{"formula": "Hf2S5SeTi", "sg": "#1", "xc": "HSE06+D3(BJ)", "theoretical band gap [eV]": 0.96}
{"formula": "GaPd5Zr", "sg": "#123", "xc": "r2SCAN+SOC", "theoretical band gap [eV]": 0.00}
{"formula": "ordered Mo0.25W0.75", "sg": "#71", "case": "+1% (010) biaxial strain", "xc": "HSEsol", "theoretical band gap [eV]": 0.00}
{"formula": "ordered Rb0.5K0.5ZnP", "sg": "#164", "xc": "r2SCAN+rVV10", "theoretical band gap [eV]": 1.20}
{"formula": "SrP", "sg": "C2/m", "xc": "HISS", "theoretical band gap [eV]": 0.00}
{"formula": "CuNbO3", "sg": "#12", "case": "-1% (001) biaxial strain", "xc": "GW (G0W0 from r2SCAN)", "theoretical band gap [eV]": 2.45, "observed": "unstrained CuNbO3 (monoclinic, C2/m): band gap = 2.0 eV"}
{"formula": "H2K2S", "sg": "#15", "xc": "r2SCAN", "theoretical band gap [eV]": 4.19}
{"formula": "Ag2GaSc", "sg": "#123", "case": "same cell size and shape as ScPd2Ga", "xc": "TM", "theoretical band gap [eV]": 0.00}
{"formula": "Hg3SSe3Te2Zn3", "sg": "#8", "xc": "HSE06", "theoretical band gap [eV]": 0.81}
{"formula": "O8PbSi2Sn", "sg": "#10", "xc": "r2SCAN+rVV10", "theoretical band gap [eV]": 1.54}
{"formula": "CdI2-type silicon disulfide", "xc": "HSE06+D3", "theoretical band gap [eV]": 2.26}
{"formula": "orthorhombic tin selenide", "sg": "#62", "case": "+6.75% shear, axes [010] and [100]", "xc": "HSE06", "theoretical band gap [eV]": 1.03, "observed": "unstrained SnSe (orthorhombic, Pnma): band gap = 0.9 eV"}